non-crystalline InGaZnO₄, O atom (bonded to 4 Zn; 2.97 Å from the defect) at an O vacancy holding one H (charge +1; as H on metal; the missing O was bonded to 1 In, 1 Ga and 1 Zn; nearest metals Ga at 2.0 Å, Zn at 2.0 Å, In at 2.5 Å, Zn at 3.2 Å and In at 3.4 Å) by LAK on r2SCAN geometries (remark: such values missed their lab check; a learned potential made the glass) => quadrupole coupling C_Q of ¹⁷O 1.78 MHz
Ru (ruthenium metal) (P6₃/mmc, hexagonal), Ru-site Ti at the energy barrier top for 1/3[11̄00] shear on (0001) by PBEsol on r2SCAN geometries (remark: not checked against measurements) => segregation energy (on the site nearest the fault plane, negative if bound) -0.361 eV
BN (boron nitride) (F4̄3m, cubic), vacancy–C defect pair (VB–CN), lowest-energy configuration for each charge state by r²SCAN (remark: not checked against measurements) => lowest principal value of the elastic dipole (positive if it expands the crystal) (charge -2, Fermi level at the valence band top) -5.4 eV, middle principal value of the elastic dipole (positive if it expands the crystal) (charge -2, Fermi level at the valence band top) 14.7 eV, highest principal value of the elastic dipole (positive if it expands the crystal) (charge -2, Fermi level at the valence band top) 14.7 eV
4H-silicon carbide, O–N defect pair (OC–NC), 4H polytype, charge 0, spin 1/2, on the hexagonal site of C and the quasi-cubic site of C, about Cs symmetry, nucleus: Si with 4 C at 1.87 to 1.90 Å, 3.1 Å from the atom with the most spin, mean of 2 alike by HSE06 (remark: this charge is never the stable one; the isotropic part lacks core polarization) => isotropic ²⁹Si hyperfine coupling a -38.0 MHz, axial ²⁹Si hyperfine coupling b (A∥ = a + 2b) -0.70 MHz
amorphous Al2O3 with 7.2 OH per nm², reaction [C4H10Si]H* + MoCl5 → [C4H10Si]MoCl4* + HCl at a full inhibitor layer of butylsilane (bound by SiH3(nBu) + H* → SiC4H11* + H2; 2.7 per nm²), less one molecule per cell,, 1.11 nm² cell by HSE06-D3(BJ)//r2SCAN+rVV10 (remark: not checked against measurements; one patch of a glass that a learned potential made; the slab has a lower form) => transition-state energy (relative to the separated reactants) -0.46 eV, activation barrier (from the adsorbed state) 0.98 eV, reaction energy (from the separated reactants to the adsorbed products) -0.97 eV, reaction energy (from the separated reactants to the separated products) -0.64 eV
Si(110), with one H on each top Si atom, etch step (*Si)(*SiH)2SiCl + Cl(g) → (*SiH)2SiCl2 + *Si• (Cl• breaking the Si-Si back bond), 1.25 nm² cell by HSE06-D3(BJ)//r2SCAN+rVV10 with a ωB97M-V cluster correction (remark: not checked against measurements; without the halogen atom's spin-orbit coupling) => reaction energy (from the separated reactants to the product) -1.67 eV
Cu (Fm-3m), cleavage through a sheet of V on Cu sites in the (111) plane, 4.52 V per nm² or 1 per 4 primitive cells of the plane, neutral cell, cut between atomic planes 2.06 Å apart by PBEsol on rescaled r2SCAN geometries (remark: not checked against measurements) => relaxed work of separation (both faces together) 3.41 J/m²
2H-MoS2 (P63/mmc) with Br on 6.25% of the S sites (2.3×10²¹ cm⁻³), bulk layered crystal, periodic array of neutral dopants, at the undoped r2SCAN+rVV10 lattice, no spin-orbit coupling by HSE06 on r2SCAN+rVV10 geometries (remark: not checked against measurements) => theoretical band gap of the undoped host 1.489 eV
AlN(101̄0) surface with each top-layer Al capped by one NH₂ and each top-layer N by one H, gain peak (mostly the antisymmetric deformation of CH3 bonded to Si) in the infrared difference spectrum (after less before, reacting groups only, field normal to the surface, 20 cm-1 line width) of the step N-H* + SiMe3(NMe2) → N-SiMe3* + HNMe2, cell area 0.9 nm² by r2SCAN+rVV10 (remark: not checked against measurements; the product may have lower forms) => infrared intensity gained (per cell, as that of one line of the same height) 9.4 km/mol
Mo (molybdenum) (Im3̄m, cubic), substrate-free layer, 0.63 nm thick, parallel to the (100) plane, 4 atomic layers thick, top surface covered by an ordered fluorine overlayer at 10.1 atoms nm⁻², T = 300 K, current ∥ [001] by PBEsol on rescaled r2SCAN geometries (remark: not checked against measurements) => ballistic conductance per width 7.20 G₀/nm, ballistic conductance per cross-sectional area 0.891 ×10¹⁵ S/m², ratio to the bulk's ballistic conductance per area 0.679, ratio to the bulk's conductivity (at the same constant relaxation time) 0.439
[Zn(C₂H₇O₇P₂)(H₂O)₄]+ in aqueous media, octahedral, singlet, ligand bound by 2 phosphoryl O, protonated at alcohol O and phosphoryl O ×3; ligand, in any protonation state: 1-hydroxyethane-1,1-diphosphonate by B3LYP-D4/C-PCM with 12 explicit outer waters => mean bond length from Zn to the ligand's phosphoryl O 2.130 Å, mean bond length from Zn to water 2.145 Å, number of hydrogen bonds donated to the outer waters 10, number of hydrogen bonds accepted from the outer waters 6
amorphous SiO2 with 4.1 OH per nm², reaction O-H* + Ru(acac)3 → O-Ru(acac)2* + Hacac (Ru(acac)3 = tris(acetylacetonato)ruthenium) at a full inhibitor layer of acetic acid (bound by AcOH + OH* → C2H3O2* + H2O; 3.4 per nm²), less one molecule per cell,, 1.45 nm² cell, gas at 10 Pa by transition-state theory on HSE06-D3(BJ)//r2SCAN+rVV10 (remark: not checked against measurements; crowded by its periodic images; from a constrained structure, not a true saddle; one patch of a glass that a learned potential made; the slab has a lower form; the top may be a constrained point on the way into the layer; with estimated vibrations) => log10 of the net rate per site in s⁻¹, ignoring competing reactions (150 °C) -13.0, log10 of the net rate per site in s⁻¹, ignoring competing reactions (250 °C) -11.5, log10 of the net rate per site in s⁻¹, ignoring competing reactions (350 °C) -10.4
monoclinic hafnia, Os-on-Hf substitution (OsHf), lowest-energy configuration for each charge state by HSE06 (remark: not checked against measurements) => transition level above valence band (0/-1) 3.54 eV, pressure coefficient of the transition level's height above the valence band (0/-1) 12 meV/GPa, pressure coefficient of the transition level's depth below the conduction band (0/-1) -12 meV/GPa
pristine Mo(110) compared with an amorphous Si₃N₄ surface carrying 4.3 NH₂ and 4.3 NH groups per nm², initial uptake of Mo(CO)6 after the inhibitor acetylacetone (enol) (100 Pa; a full layer wherever it stays), at 10 Pa precursor by transition-state theory on rev-vdW-DF2//r2SCAN+rVV10 (no better than guessing on published processes) (remark: this method missed its lab check on sticking probabilities; first steps on ideal surfaces, not a film's selectivity; one patch of a glass that a learned potential made; the limits are for a further step that takes 1 s or no time; the slab has a lower form; this approach missed its lab check on selectivity; uptake on Mo(110) is rough) => lower limit of log10 of the uptake rate on Mo(110) over that on Si3N4 (150 °C) -13.9, lower limit of log10 of the uptake rate on Mo(110) over that on Si3N4 (250 °C) -13.8, lower limit of log10 of the uptake rate on Mo(110) over that on Si3N4 (350 °C) -12.1, upper limit of log10 of the uptake rate on Mo(110) over that on Si3N4 (150 °C) -6.1, upper limit of log10 of the uptake rate on Mo(110) over that on Si3N4 (250 °C) -5.5, upper limit of log10 of the uptake rate on Mo(110) over that on Si3N4 (350 °C) -5.2
Cu_i in amorphous Al₃O₃N, charge +2, Fermi level at the gap centre, ⟨lowest-energy site⟩ averaged over the simulation cells by DD-PBE0 on r2SCAN geometries (remark: not checked against measurements; a learned potential made the glass; charge or spin leaves the guest in some cells; the glass settled further in some cells) => solution energy (against a free Cu atom) -1.31 eV
W (110), bare, reaction [C4H10O3P]H* + Hf(NEtMe)4 → [C4H10O3P]Hf(NEtMe)3* + HNEtMe (Hf(NEtMe)4 = tetrakis(ethylmethylamido)hafnium) at a full inhibitor layer of butylphosphonic acid (bound by BuPO3H2 → PC4H10O3* + ½ H2; 5.4 per nm²), less one molecule per cell,, 1.48 nm² supercell by r2SCAN+rVV10 (remark: an unconfirmed saddle; the reference layer relaxed to a lower form) => reacting H-N distance at the transition state 1.49 Å, reacting Hf-O distance at the transition state 3.63 Å, reacting O-H distance at the transition state 1.09 Å, reacting Hf-N distance at the transition state 2.15 Å